When an O atom (bonded to 2 Ga and 1 Zn; 3.78 Å from the defect) at interstitial H (charge -1; as a hydroxyl; nearest metals Zn at 2.3 Å, In at 2.4 Å, Zn at 2.4 Å, Zn at 2.5 Å and Zn at 2.8 Å) in InGaZnO₄ in the amorphous state is calculated with LAK on r2SCAN geometries (remark: such values missed their lab check; a learned potential made the glass; it may ionize in a larger cell; metals trap two of the electrons, and in HSE06 such forms are almost never as stable as charge +1; includes a lasting rearrangement of the glass), the C_Q (e²qQ/h) of ¹⁷O is 3.87 MHz.
When an O atom (neighbours Ga at 1.81 Å (which has 4 O), Zn at 1.97 Å (4 O), Zn at 2.00 Å (4 O); 2.54 Å from the defect) at interstitial H (charge -1; as H on metal; nearest metals Ga at 1.5 Å, Zn at 2.2 Å, Zn at 2.3 Å, Zn at 2.9 Å and Zn at 3.4 Å) in amorphous GaZnO_x (Ga/Zn = 1/2) is calculated with r²SCAN (remark: such values missed their lab check; a learned potential made the glass; usually not the lowest form at this charge), the C_Q (e²qQ/h) of ¹⁷O is -4.13 MHz and the asymmetry parameter of the nuclear quadrupole interaction is 0.78.
When an O atom (bonded to 3 In and 1 Zn; 3.83 Å from the defect) at an O vacancy holding two H (charge +2; as one H on metal and a hydroxyl; the missing O was bonded to 2 In, 1 Ga and 1 Zn; nearest metals In at 1.6 Å, Ga at 2.4 Å, In at 2.5 Å, Zn at 2.8 Å and In at 3.7 Å) in a-InGaZnO (In:Ga:Zn = 4:1:1) is calculated with LAK on r2SCAN geometries (remark: such values missed their lab check; a learned potential made the glass; the sign means little, as η is near 1), the C_Q (e²qQ/h) of ¹⁷O is -1.60 MHz.
We ran LAK on r2SCAN geometries on an O atom (bonded to 3 Ga; 2.51 Å from the defect) at an O vacancy holding two H (charge 0; as two H on metals; the missing O was bonded to 2 Ga and 1 Zn; nearest metals Ga at 1.7 Å, Zn at 2.0 Å, Ga at 2.0 Å, Ga at 3.1 Å and In at 3.4 Å) in a-InGaZnO (In:Ga:Zn = 1:3:2) (remark: such values missed their lab check; a learned potential made the glass) and found that its C_Q (e²qQ/h) of ¹⁷O is 3.50 MHz.
When an O atom (bonded to 3 In and 1 Ga; 3.03 Å from the defect) at interstitial H (charge -1; as H on metal; nearest metals Ga at 1.5 Å, In at 2.3 Å, In at 2.9 Å, In at 3.1 Å and In at 3.3 Å) in a-InGaZnO (In:Ga:Zn = 2:1:1) is calculated with LAK on r2SCAN geometries (remark: such values missed their lab check; a learned potential made the glass; usually not the lowest form at this charge; includes a lasting rearrangement of the glass), the C_Q (e²qQ/h) of ¹⁷O is 3.86 MHz.